Calculated properties

Task: estimate the PBEsol result for NaLu2NbO6 in No. 146 (remark: without LO-TO splitting).
Answer: top zone-centre optical mode 688 1/cm

Task: estimate the r2SCAN result for TaRuSb in F-43m.
Answer: formation enthalpy -0.5 eV atom⁻¹

Q: What does r²SCAN+SOC give for BaSr3Cu4Sb4 in C2/m (remark: doubtful: it includes the strain energy of another functional's geometry)?
A: The formation enthalpy is -0.8 eV atom⁻¹.

Task: estimate the PBEsol result for HfNiBi in No. 216 (biaxial ε∥ = -1.5%, (110) plane).
Answer: lowest optical-branch frequency at the BZ center (negative for an imaginary mode) 134.0 1/cm

Task: estimate the r2SCAN result for TaMoCuPt in Pmmm.
Answer: mean atomic volume 15 Å3/atom

Q: What does r²SCAN+D3(BJ) give for In2TaNbO8 in P2 (+1.5% biaxial strain in the (010) plane)?
A: The mean atomic volume is 12 Å3/atom.

Q: What does PET-OMat-S (machine-learned potential) give for TaWMo4 in No. 65 (biaxial ε∥ = -1%, (010) plane)?
A: The mean atomic volume is 16 Å3/atom.

Task: estimate the rev-vdW-DF2 result for LaCuTe in No. 187 (fixed LaPdTe cell) (remark: without LO-TO splitting).
Answer: top zone-centre optical mode 156 1/cm